PBEsol gives hexagonal ReB2 (space group P63/mmc) a ΔH_f of -0.5 eV atom⁻¹. r2SCAN+rVV10 gives Rh3SbTe5 (space group P2/m) a ΔH_f of -0.5 eV atom⁻¹. r2SCAN+rVV10 predicts that BiZn3 (space group Pm-3m) has a ΔH_f of 0.3 eV atom⁻¹. r2SCAN gives V8Fe13O32 (space group C2/m) a ΔH_f of -2.1 eV atom⁻¹.